DFT results

r2SCAN gives substitutional tungsten in diamond (carbon) (q = +2, with off-site relaxation of the tungsten atom) a distance from W to C (the 3 nearest C among the neighbors of W and of its starting site) of 1.83 Å, a stretching force constant between W and C (the 3 nearest C among the neighbors of W and of its starting site) of 40.3 eV/Å², a distance from W to C (the 4th nearest C among the neighbors of W and of its starting site) of 2.09 Å and a stretching force constant between W and C (the 4th nearest C among the neighbors of W and of its starting site) of 11.5 eV/Å².